crystal	space group	system	theory	remark	result
the second intermediate in the aqueous cleavage of the Si-O bond of SiF3-OSi(OH)3 (a cluster model of SiO2) by HO2⁻ (keeping its O-O bond)	-	3 further explicit waters, etchant at 1 mol/L, associative path; at this point: adduct	ωB97M-V/SMD//B3LYP-D4	-	Wiberg bond order (WBO) of the silicon–oxygen bond to the leaving group 0.68; IAO-derived charge of the silicon center 2.02 e; IAO-derived partial atomic charge on the O being displaced -1.03 e
the gas-phase dissociation CF3OCHF2 → CHF2OCF2 + F	-	parent molecule: difluoromethyl trifluoromethyl ether	CCSD(T)//ωB97X-D3(BJ)	not checked against measurements	bond dissociation energy D_0 5.45 eV
zinc-blende GaAs	F-43m	Ga on As's site, charge +1, spin 3/2, about Td symmetry, nucleus: As with 4 Ga at 2.45 Å, 8.03 Å from the atom with the most spin, mean of 12 alike	HSE06 hybrid DFT	the ground state is unsure; the isotropic part lacks core polarization; in a test radical the isotropic part was over 25% off the all-electron value	⁷⁵As isotropic hfcc 4.92 MHz; axial hyperfine interaction parameter b for ⁷⁵As (where A∥ = a + 2b) 2.05 MHz
Al$_{2}$O$_{3}$ (aluminum oxide)	R$\bar{3}$c	corundum lattice, balanced biaxial tensile strain parallel to (0001), unconstrained out of plane	r2SCAN meta-GGA	-	out-of-plane strain at 12% biaxial strain -4.8 %; out-of-plane strain at 14% biaxial strain -5.4 %
(N$_{2}$)_i in a-InGaO (In:Ga = 1:5)	-	relative to N$_{2}$ gas with E$_{F}$ at the conduction band minimum, for a void-adjacent site whose q = 0 configuration is molecular N$_{2}$ with neither N metal-bound	HISS	a learned potential made the glass; not checked against measurements; without dispersion; one site in one model	energy of formation for charge state 0 1.45 eV
α-quartz silica	P3$_{2}$21	native O interstitial next to a Hf substitutional on Si ($\mathrm{O_{i}}$–$\mathrm{Hf_{Si}}$), net charge -2 e	r2SCAN meta-GGA	such values missed their lab check; the frozen core may make Si's shifts 10 to 20% too large	initial-state chemical shift of the silicon 2p binding energy for one atom 1.7 Å from the centre of the defect, referenced to the perfect lattice -2.17 eV; initial-state chemical shift of the silicon 2p binding energy for one atom 2.3 Å from the centre of the defect, referenced to the perfect lattice -2.02 eV; initial-state chemical shift of the silicon 2p binding energy for one atom 3.1 Å from the centre of the defect, referenced to the perfect lattice -2.49 eV
the reaction NiI2* → NiI* + I* on Si-terminated NiSi2(111)	-	-	rev-vdW-DF2	this method missed its lab check	transition-state energy relative to the adsorbed reactant 0.22 eV
aqueous 1:1 reaction between [Sn(OH)$_{6}$]²⁻ and neutral C$_{2}$H$_{2}$O$_{4}$ yielding [Sn(C$_{2}$O$_{4}$)(OH)$_{4}$]²⁻ with loss of 2 H$_{2}$O	-	ligand, in any protonation state: oxalate	ωB97M-V/SMD//B3LYP-D4 with 12 explicit outer waters	not checked against measurements, and ωB97M-V/SMD's mean absolute error on binding constants is 1.8 log units	log K$_{eq}$ at 25 °C 16.5; standard reaction free energy ΔG° at 25 °C -94.4 kJ mol⁻¹